chalcopyrite ZnSiAs2, (110) slab, d_slab = 5.9 Å
functional: DFT-PBE
electron affinity: 5.04 eV

monoclinic thallium aluminum bromide (TlAlBr4) (space group C2/m, No. 12), freestanding sheet, 2-layer
functional: PBE0@PBE
electron affinity: 3.33 eV

trigonal indium gallium aluminum antimonide (InGa2Al3Sb6) (space group P31m, No. 157), (10-10) slab, d_slab = 13.3 Å
functional: DFT-PBE
electron affinity: 4.01 eV

orthorhombic GaAl2P2As (space group Imm2, No. 44), (010) slab, d_slab = 3.9 Å
functional: DFT-r2SCAN
electron affinity: 3.50 eV